First-principles data

Q: What does optB86b-vdW on r²SCAN geometries give for Mo diffusing interstitially in HfB₂ (P6/mmm) (remark: not checked against measurements)?
A: The true interstitial energy above the ground-state configuration on a host lattice site is 1.07 eV.

Q: What does PBEsol on r²SCAN geometries give for Cd migration by the interstitial mechanism in ZrB2 (P6/mmm) (remark: not checked against measurements)?
A: The true interstitial energy above the ground-state configuration on a host lattice site is 4.49 eV.

Task: estimate the RPBE on r²SCAN geometries result for Bi diffusing interstitially in Ta₄N₅ (I4/m) (remark: not checked against measurements).
Answer: true interstitial energy above the ground-state configuration on a host lattice site 0.90 eV